formula; case; functional; remark; result
amorphous In-Zn-O with In:Zn = 1:2; O atom (bonded to 1 In and 4 Zn at 2.01 to 2.29 Å), pristine, quenched model 6; HSE06 on r²SCAN geometries; "such values missed their lab check; a learned potential made the glass"; ¹⁷O quadrupolar coupling constant C_Q 1.47 MHz
amorphous Ga-Zn-O with Ga:Zn = 1:2; O atom (bonded to 1 Ga and 3 Zn at 1.84 to 2.18 Å), pristine, quenched model 3; r²SCAN; "such values missed their lab check; a learned potential made the glass; the sign means little, as η is near 1"; "¹⁷O quadrupolar coupling constant C_Q 2.93 MHz; asymmetry ηQ of the quadrupole coupling tensor 0.93"